Simulation summary

formula	space group	theory	result
orthorhombic ordered NiGe$_{0.5}$Si$_{0.5}$	Pmn2$_1$	PET-OMat-S (machine-learned potential)	shear modulus (VRH average) 57.10 GPa; Young's modulus E in the Hill approximation 151.8 GPa
orthorhombic VSO$_5$	Pnma	DFT (PBE)	net spin moment 0.1 μB per atom